| crystal | space group | case | theory | energy relative to the unstrained cell [meV/atom] | uniaxial stress, positive in tension [GPa] |
|---|---|---|---|---|---|
| Cd4ZnSe4Te | R3m | -2% uniaxial strain along [0001] | GGA-PBE | 2.384 | -1.178 |